First-principles data

| Compound | Case | Theory | Remark | Initial-state O 1s core-level binding energy shift relative to the O average in the defect-free film [eV] | Initial-state oxygen 1s core-electron binding energy minus that of the same atom without the defect [eV] |
|---|---|---|---|---|---|
| InGaZnO4 in a low-density amorphous state at 5.53 g/cm³ | O atom (bonded to 2 Ga and 1 Zn; 3.87 Å from the defect) at an O vacancy (charge +2; the missing O was bonded to 1 Ga and 3 Zn; nearest metals Ga at 2.3 Å, Zn at 2.6 Å, Zn at 3.1 Å, Zn at 3.5 Å and Ga at 3.6 Å) | r2SCAN meta-GGA | not checked against measurements; a learned potential made the glass; without the cell's charged background, about 0.2 eV higher per unit of positive charge; with the core hole its sign may differ | 0.12 | -0.19 |